Calculated properties

PBEsol gives CsYSeTe (space group R3m) an elastic tensor component C33 of 68.27 GPa, an elastic tensor component C44 of 16.87 GPa, a Poisson's ratio (Hill) of 0.268, a longitudinal wave speed cL in a polycrystal of 3.324 km/s, a S-wave velocity of the polycrystalline material of 1.871 km/s and a Debye characteristic temperature from elastic data of 190.3 K. HSE06 predicts that ordered Ba0.5Ca0.5AuAs (space group C2/m, #12) has a mean atomic volume of 24.8 Å3/atom.